Simulation summary

PBEsol + harmonic transition-state theory on rescaled r2SCAN geometries and vibrations gives diffusion of interstitial Cl in tetragonal TiAl (P4/mmm, no. 123) (in the fastest direction, along [001], under 1 bar each of HCl and H2, as if the solution stayed dilute and no compound formed) (remark: not checked against measurements; run without spin, though r2SCAN would give the crystal moments) a log10 permeability in atoms/(m·s) at 100 °C of -39.6, a log10 permeability in atoms/(m·s) at 400 °C of -14.0 and a log10 permeability in atoms/(m·s) at 800 °C of -2.1.
RPBE + harmonic transition-state theory on rescaled r2SCAN geometries and vibrations predicts that diffusion of interstitial S in tetragonal RuO2 (P42/mnm, no. 136) (in the fastest direction, nearly isotropic, under 1 bar of S2, as if the solution stayed dilute and no compound formed) (remark: not checked against measurements; run without spin, though r2SCAN would give the crystal moments; a lower path may have been missed) has a log10 permeability in atoms/(m·s) at 100 °C of -44.0, a log10 permeability in atoms/(m·s) at 400 °C of -16.8 and a log10 permeability in atoms/(m·s) at 800 °C of -4.1.
RPBE + harmonic transition-state theory on rescaled r2SCAN geometries and vibrations predicts that diffusion of interstitial O in orthorhombic ZrSi2 (Cmcm, no. 63) (in the fastest direction, along [100], under 1 bar each of H2O and H2, as if the solution stayed dilute and no compound formed) (remark: not checked against measurements; an unconverged hop may be higher) has a log10 permeability in atoms/(m·s) at 100 °C of -6.7, a log10 permeability in atoms/(m·s) at 400 °C of 5.3 and a log10 permeability in atoms/(m·s) at 800 °C of 11.1.
PBEsol + harmonic transition-state theory on rescaled r2SCAN geometries and vibrations gives diffusion of interstitial S in cubic Al (Fm-3m, no. 225) (under 1 bar of S2, as if the solution stayed dilute and no compound formed) (remark: not checked against measurements; the barrier differs much at the rougher settings that chose the path) a log10 permeability in atoms/(m·s) at 100 °C of 1.0, a log10 permeability in atoms/(m·s) at 400 °C of 8.5 and a log10 permeability in atoms/(m·s) at 800 °C of 12.0.